First-principles data

According to r²SCAN, a (100)-oriented surface of Ti$_7$Rh [Immm] (4.6 Å thin film) has a mean distance to the nearest neighbour of 2.640 Å, a distance between the film's outermost nuclei of 3.061 Å and a shortest distance between two atoms of 2.420 Å. According to r²SCAN, the (001) surface of SrFeN2 [P21/c] (12.3 Å film) has a mean distance to the nearest neighbour of 1.940 Å, a distance between the film's outermost nuclei of 11.16 Å and a shortest distance between two atoms of 1.669 Å. At the GGA-PBEsol level, a slab cut parallel to the (001) plane of Fe$_2$Pt (≈11 Å thick, Fe → Co substitution at the outermost Fe sites) shows a mean distance to the nearest neighbour of 2.501 Å, a height between the outermost atoms of 9.214 Å and a distance from a replaced site to the nearest atom of the rest of the film of 2.412 Å. According to r²SCAN, a (001)-oriented surface of PtAu$_5$Cu$_6$ [Immm] (17.7 Å thin film) has a mean distance to the nearest neighbour of 2.653 Å, a distance between the film's outermost nuclei of 15.99 Å and a shortest distance between two atoms of 2.596 Å. At the r²SCAN level, a (101)-oriented surface of Sc$_5$Ag$_4$Zn [P4/mmm] (13.2 Å thin film) shows a mean distance to the nearest neighbour of 2.867 Å, a distance between the film's outermost nuclei of 12.54 Å and a shortest distance between two atoms of 2.767 Å. According to GGA-PBEsol, a slab cut parallel to the (001) plane of Mg$_2$YNi (slab thickness of about 12 Å, indexed in the ordered cell, Mg atoms nearest the surface replaced with In) has a mean distance to the nearest neighbour of 2.697 Å, a height between the outermost atoms of 11.15 Å and a distance from a replaced site to the nearest atom of the rest of the film of 2.576 Å. According to r²SCAN, a (11$\bar{2}$0)-oriented surface of Y$_2$Ni$_2$Te [P$\bar{6}$m2] (8.0 Å thin film) has a mean distance to the nearest neighbour of 2.611 Å, a distance between the film's outermost nuclei of 6.593 Å and a shortest distance between two atoms of 2.242 Å. According to r²SCAN, a (100)-oriented surface of Ag$_5$Al$_6$ [C2/m] (9.3 Å thin film) has a mean distance to the nearest neighbour of 2.702 Å, a distance between the film's outermost nuclei of 8.782 Å and a shortest distance between two atoms of 2.613 Å. At the r²SCAN level, a (010)-oriented surface of LaRh$_2$Zn$_5$ [Immm] (11.2 Å thin film) shows a mean distance to the nearest neighbour of 2.559 Å, a distance between the film's outermost nuclei of 9.979 Å and a shortest distance between two atoms of 2.455 Å. According to r²SCAN, a (111)-oriented surface of Y$_6$Al$_2$C [Fm$\bar{3}$m] (22.1 Å thin film) has a mean distance to the nearest neighbour of 2.611 Å, a distance between the film's outermost nuclei of 19.75 Å and a shortest distance between two atoms of 2.366 Å. At the r²SCAN level, a (010)-oriented surface of TiAu$_9$ [C2/m] (8.0 Å thin film) shows a mean distance to the nearest neighbour of 2.789 Å, a distance between the film's outermost nuclei of 6.242 Å and a shortest distance between two atoms of 2.682 Å. According to r²SCAN, a (110)-oriented surface of NbRu$_5$Al$_4$ [P4/mmm] (4.3 Å thin film) has a mean distance to the nearest neighbour of 2.553 Å, a distance between the film's outermost nuclei of 2.351 Å and a shortest distance between two atoms of 2.532 Å. At the r²SCAN level, a (100)-oriented surface of AuAsTe [C2/m] (17.2 Å thin film) shows a mean distance to the nearest neighbour of 2.537 Å, a distance between the film's outermost nuclei of 16.01 Å and a shortest distance between two atoms of 2.447 Å. According to GGA-PBEsol, the (010) surface of PtSeTe [P21/m] (3.9 Å film) has a mean distance to the nearest neighbour of 2.452 Å, a distance between the film's outermost nuclei of 1.829 Å and a shortest distance between two atoms of 2.404 Å. At the GGA-PBEsol level, the (100) surface of NpCu2Ge2 [I4/mmm] (6.0 Å film) shows a mean distance to the nearest neighbour of 2.501 Å, a distance between the film's outermost nuclei of 4.342 Å and a shortest distance between two atoms of 2.353 Å. According to HSE06+D3, an atomically thin sheet of YTeBr [Pmmn] (2 ML) has a mean distance to the nearest neighbour of 2.888 Å, a height between the outermost atoms of 14.36 Å and a mean spacing of the layers of 8.225 Å. According to r²SCAN, the (001) surface of NbCoSi [P4/nmm] (12.3 Å film) has a mean distance to the nearest neighbour of 2.419 Å, a distance between the film's outermost nuclei of 9.991 Å and a shortest distance between two atoms of 2.309 Å. According to r²SCAN, a (11$\bar{2}$0)-oriented surface of TiCoAl$_2$ [R3m] (7.1 Å thin film) has a mean distance to the nearest neighbour of 2.416 Å, a distance between the film's outermost nuclei of 5.906 Å and a shortest distance between two atoms of 2.220 Å. At the r²SCAN level, the (110) surface of PtPd8As2 [C2/m] (11.5 Å film) shows a mean distance to the nearest neighbour of 2.460 Å, a distance between the film's outermost nuclei of 11.07 Å and a shortest distance between two atoms of 2.395 Å. According to r²SCAN, a (001)-oriented surface of Mg$_8$PdAu$_2$ [Immm] (18.7 Å thin film) has a mean distance to the nearest neighbour of 2.782 Å, a distance between the film's outermost nuclei of 16.91 Å and a shortest distance between two atoms of 2.646 Å. According to GGA-PBEsol, a slab cut parallel to the (110) plane of TaNbCrRu (≈11 Å thick, Cr → V substitution at the outermost Cr sites) has a mean distance to the nearest neighbour of 2.626 Å, a height between the outermost atoms of 8.850 Å and a distance from a replaced site to the nearest atom of the rest of the film of 2.614 Å. According to r²SCAN, a (010)-oriented surface of Sc$_3$Co$_2$Si$_4$ [C2/m] (3.9 Å thin film) has a mean distance to the nearest neighbour of 2.287 Å, a distance between the film's outermost nuclei of 2.657 Å and a shortest distance between two atoms of 2.177 Å. According to r²SCAN, a (100)-oriented surface of Zr$_5$NbC$_5$ [C2/m] (9.8 Å thin film) has a mean distance to the nearest neighbour of 2.177 Å, a distance between the film's outermost nuclei of 8.225 Å and a shortest distance between two atoms of 2.114 Å. At the r2SCAN+rVV10 level, an atomically thin sheet of hexagonal boron nitride (2 ML) shows a mean distance to the nearest neighbour of 1.444 Å, a height between the outermost atoms of 3.302 Å and a mean spacing of the layers of 3.300 Å.